DFT (LDA) gives wurtzite InAs (space group P63mc) (+2% uniaxial strain along [11-20]) a strain energy of 2.377 meV/atom and a uniaxial tensile stress (negative in compression) of 1.435 GPa. rVV10 gives monoclinic Sn2ZrF8 (space group C2/m) (-2.4% biaxial strain in the (001) plane) a strain energy of 3.558 meV/atom and an average in-plane stress (σ_xx + σ_yy)/2 (tensile > 0) of -1.311 GPa.